According to r2SCAN+rVV10, FeSe (Cmme) (-1.5% uniaxial strain along [010]) has a density of states within about 0.4 eV of the Fermi energy of 0.421 states/eV per atom and a maximum atom-resolved spin moment of 2.622 μ_B. At the PBE level, trigonal Ni₆AuCu₂Sn₃ (No. 164) shows a density of states within about 0.4 eV of the Fermi energy of 0.536 states/eV per atom. At the PBE level, orthorhombic WTiC (No. 33) (at the lattice parameters of WMoC) shows a density of states within about 0.4 eV of the Fermi energy of 0.444 states/eV per atom. At the PBEsol level, LiMg2O4 (Imma) shows a density of states within about 0.4 eV of the Fermi energy of 0.633 states/eV per atom. At the PBEsol level, orthorhombic NbVO₄ (No. 31) (+2.25% [010] uniaxial strain, lateral dimensions fixed) shows a density of states within about 0.4 eV of the Fermi energy of 0.432 states/eV per atom, a spin polarization ratio near the Fermi energy of 66.82 %, a maximum atom-resolved spin moment of 1.628 μ_B, a strain energy of 4.063 meV per atom and a uniaxial stress (tension positive) of 5.604 GPa. According to RPBE+U, rhombohedral Na₂Mn₃VO₈ (No. 166) has a density of states within about 0.4 eV of the Fermi energy of 0.206 states/eV per atom, a spin polarization ratio near the Fermi energy of 100 % and a maximum atom-resolved spin moment of 3.543 μ_B. According to PBEsol, monoclinic Hf₃CN₂ (No. 11) (-2% (001) biaxial strain) has a density of states within about 0.4 eV of the Fermi energy of 0.251 states/eV per atom, a strain energy of 16.12 meV per atom and an average in-plane stress (σxx + σyy)/2 (tensile > 0) of -11.26 GPa. According to r2SCAN, orthorhombic W₂CrO₉ (No. 65) (at the lattice parameters of W₂MoO₉) (remark: doubtful) has a density of states within about 0.4 eV of the Fermi energy of 0.224 states/eV per atom. At the LDA level, trigonal ordered In₁.₅Al₁.₅N₂P (No. 156) shows a density of states within about 0.4 eV of the Fermi energy of 0.089 states/eV per atom. According to PBE, Fe3Ni6GeSi2 (P-3m1) has a density of states within about 0.4 eV of the Fermi energy of 0.827 states/eV per atom, a spin polarization ratio near the Fermi energy of -44.97 % and a maximum atom-resolved spin moment of 2.869 μ_B. According to PBE, cubic Cu₅Zn₈ (No. 217) (+0.5% (001) biaxial strain) (remark: doubtful) has a density of states within about 0.4 eV of the Fermi energy of 0.206 states/eV per atom. At the LAK level, monoclinic W₃VSi₈ (No. 12) shows a density of states within about 0.4 eV of the Fermi energy of 0.226 states/eV per atom.